Compound & Space group & Method & Net magnetic moment [μB/atom] \\
\hline
TaCrCuS₄ & Imma & r²SCAN & 0.0 \\
CaAgLi₂F₈ & C2/m & r²SCAN & 0.0 \\
FeMnCuTe₃ & P2₁/m & r²SCAN+rVV10 & 0.1 \\
PtPd₃Ni₄ & I4/mmm & r²SCAN & 0.6 \\
PtV₃C & Imma & r²SCAN & 0.0 \\
AlYb₂SbO₆ & I4/m & r²SCAN & 0.0 \\
C14H18Cu2N2O14 & P-1 & r²SCAN+rVV10 & 0.0 \\
CuK₂P₂O₇ & P-42₁m & r²SCAN & 0.0 \\
LiV3O3F7 & P1 & r²SCAN+U & 0.1 \\
Ag(O2)2F & C2/m & r²SCAN+rVV10 & 0.0 \\
MnNiCuO₄ & Imma & r²SCAN+U & 0.0 \\
Rh₂PdHgO₆ & Cmmm & r²SCAN & 0.1 \\